First-principles data

At the r2SCAN level, Au4Cu3 in C2/m shows a mean Bader charge on copper atoms of 0.34 e and a mean Bader charge on gold atoms of -0.25 e.
At the r²SCAN+rVV10 level, ZnLuCsTeSe2 in Cmcm shows a mean Bader charge on cesium atoms of 0.80 e, a mean Bader charge on lutetium atoms of 1.90 e, a mean Bader charge on zinc atoms of 0.63 e, a mean Bader charge on tellurium atoms of -0.98 e and a mean Bader charge on selenium atoms of -1.18 e.
At the r2SCAN level, Cu3Ni2Ti3 in P-62m shows a mean Bader charge on titanium atoms of 1.40 e, a mean Bader charge on nickel atoms of -1.24 e and a mean Bader charge on copper atoms of -0.57 e.
According to r²SCAN+rVV10, EuNO5H2 in P2_1 has a mean Bader charge on europium atoms of 2.19 e, a mean Bader charge on nitrogen atoms of 0.91 e, a mean Bader charge on hydrogen atoms of 0.60 e and a mean Bader charge on oxygen atoms of -0.86 e.
At the r2SCAN level, Cs3YAc2O6 in C2/m shows a mean Bader charge on cesium atoms of 0.79 e, a mean Bader charge on yttrium atoms of 2.18 e, a mean Bader charge on actinium atoms of 2.18 e and a mean Bader charge on oxygen atoms of -1.48 e.
At the r2SCAN level, AuPtTeO6 in C2/c shows a mean Bader charge on platinum atoms of 1.66 e, a mean Bader charge on gold atoms of 1.11 e, a mean Bader charge on tellurium atoms of 3.26 e and a mean Bader charge on oxygen atoms of -1.01 e.
At the r2SCAN level, NpMgS3 in P2_1/m shows a mean Bader charge on magnesium atoms of 1.70 e, a mean Bader charge on neptunium atoms of 2.06 e and a mean Bader charge on sulfur atoms of -1.26 e.
According to r²SCAN+U, V4MnK2O12 in P2_1/c has a mean Bader charge on potassium atoms of 0.89 e, a mean Bader charge on manganese atoms of 1.68 e, a mean Bader charge on vanadium atoms of 2.28 e and a mean Bader charge on oxygen atoms of -1.05 e.
At the r2SCAN level, TiPdTeO6 in P-31c shows a mean Bader charge on palladium atoms of 1.24 e, a mean Bader charge on titanium atoms of 2.35 e, a mean Bader charge on tellurium atoms of 3.42 e and a mean Bader charge on oxygen atoms of -1.17 e.
At the r2SCAN level, Ba2Zn5Ge3 in Ibam shows a mean Bader charge on barium atoms of 1.23 e, a mean Bader charge on zinc atoms of -0.02 e and a mean Bader charge on germanium atoms of -0.79 e.
According to r2SCAN, InZnRh4Sc2 in P4/mmm has a mean Bader charge on scandium atoms of 1.59 e, a mean Bader charge on rhodium atoms of -0.97 e, a mean Bader charge on zinc atoms of 0.27 e and a mean Bader charge on indium atoms of 0.43 e.
At the r²SCAN+U level, Pu2Ac2O7 in Fd-3m shows a mean Bader charge on actinium atoms of 2.29 e, a mean Bader charge on plutonium atoms of 2.43 e and a mean Bader charge on oxygen atoms of -1.35 e.
According to r²SCAN+rVV10, C14H11KO4 in C2/c has a mean Bader charge on potassium atoms of 0.90 e, a mean Bader charge on hydrogen atoms of 0.11 e, a mean Bader charge on carbon atoms of 0.21 e and a mean Bader charge on oxygen atoms of -1.28 e.
At the r²SCAN+rVV10 level, Tl2SnAs2S6 in P-3 shows a mean Bader charge on thallium atoms of 0.66 e, a mean Bader charge on tin atoms of 1.66 e, a mean Bader charge on arsenic atoms of 0.82 e and a mean Bader charge on sulfur atoms of -0.77 e.
At the r2SCAN level, Sc4BiP2 in Cmcm shows a mean Bader charge on scandium atoms of 1.45 e, a mean Bader charge on bismuth atoms of -1.73 e and a mean Bader charge on phosphorus atoms of -2.03 e.
According to r2SCAN, AlAg8Ca3 in R3m has a mean Bader charge on calcium atoms of 1.37 e, a mean Bader charge on silver atoms of -0.51 e and a mean Bader charge on aluminum atoms of -0.02 e.
According to r²SCAN+U+rVV10, MnTlBr3 in Pnma has a mean Bader charge on thallium atoms of 0.70 e, a mean Bader charge on manganese atoms of 1.35 e and a mean Bader charge on bromine atoms of -0.68 e.
According to r²SCAN+rVV10, C32H28Br2CuN4 in P-1 has a mean Bader charge on nitrogen atoms of -1.32 e, a mean Bader charge on hydrogen atoms of 0.06 e, a mean Bader charge on copper atoms of 0.95 e, a mean Bader charge on carbon atoms of 0.12 e and a mean Bader charge on bromine atoms of -0.58 e.
At the r2SCAN level, Mg4Ni3Rh in R-3m shows a mean Bader charge on magnesium atoms of 1.57 e, a mean Bader charge on nickel atoms of -1.41 e and a mean Bader charge on rhodium atoms of -2.04 e.
At the r2SCAN level, Pt2Mo in Immm shows a mean Bader charge on molybdenum atoms of 1.09 e and a mean Bader charge on platinum atoms of -0.54 e.
According to r2SCAN, HfHg3Se2F6 in P-3m1 has a mean Bader charge on mercury atoms of 0.69 e, a mean Bader charge on hafnium atoms of 2.90 e, a mean Bader charge on selenium atoms of -0.16 e and a mean Bader charge on fluorine atoms of -0.78 e.
According to r2SCAN, Hg4Mg2CeLa in R-3m has a mean Bader charge on lanthanum atoms of 1.45 e, a mean Bader charge on cerium atoms of 1.44 e, a mean Bader charge on magnesium atoms of 1.41 e and a mean Bader charge on mercury atoms of -1.42 e.
According to r²SCAN+rVV10, HgRbGeSe3 in C2/m has a mean Bader charge on rubidium atoms of 0.82 e, a mean Bader charge on mercury atoms of 0.38 e, a mean Bader charge on germanium atoms of 0.77 e and a mean Bader charge on selenium atoms of -0.66 e.
According to r²SCAN+rVV10, C7H12ClNO3S in P-1 has a mean Bader charge on carbon atoms of 0.28 e, a mean Bader charge on hydrogen atoms of 0.28 e, a mean Bader charge on oxygen atoms of -1.21 e, a mean Bader charge on nitrogen atoms of -1.23 e, a mean Bader charge on sulfur atoms of 0.33 e and a mean Bader charge on chlorine atoms of -0.75 e.